Simulation summary

monoclinic Li<sub>3</sub>AlSiO<sub>5</sub> (No. 4) / r²SCAN+D4 / formation energy: -2.86 eV per atom
BaSrEr2Se3S2 (Cmc21) / GGA-PBE (remark: 4f moments left out) / magnetic moment: 0.00 μB per atom
monoclinic Li<sub>3</sub>Fe<sub>2</sub>O<sub>5</sub> (No. 12) / r²SCAN+U / magnetic moment: 0.10 μB per atom
RhLiSiO4 (Pnma) / r²SCAN / density: 4.89 g/cm³ / energy above competing phases: 64 meV/atom / cohesive energy: 5.37 eV/atom